Q: What does r²SCAN give for an O atom (bonded to 2 Ga and 1 Zn; 3.11 Å from the defect) at an O vacancy (charge +2; the missing O was bonded to 1 Ga and 2 Zn; nearest metals Ga at 2.5 Å, Zn at 2.8 Å, Zn at 2.9 Å, In at 3.0 Å and Ga at 3.7 Å) in low-density a-InGaZnO4 model with ρ = 4.75 g·cm⁻³ (remark: such values missed their lab check; a learned potential made the glass)?
A: The NQCC C_Q for ¹⁷O is 6.23 MHz and the quadrupolar asymmetry parameter η_Q is 0.71.

Q: What does r²SCAN give for an O atom (bonded to 3 In and 1 Ga; 3.89 Å from the defect) at an O vacancy holding one H (charge +1; as H on metal; the missing O was bonded to 1 In and 3 Ga; nearest metals Ga at 1.6 Å, Ga at 2.3 Å, In at 2.4 Å, Ga at 2.5 Å and Ga at 3.1 Å) in amorphous indium gallium zinc oxide with an atomic ratio of In:Ga:Zn = 1:3:2 (remark: such values missed their lab check; a learned potential made the glass)?
A: The NQCC C_Q for ¹⁷O is -2.61 MHz and the quadrupolar asymmetry parameter η_Q is 0.82.